Computed values

WC gives the (010) TiMo surface (space group Cmmm) (11.6 Å thick film) (remark: doubtful: it includes the strain energy of another functional's geometry) a surface energy γ of 2.40 J/m2.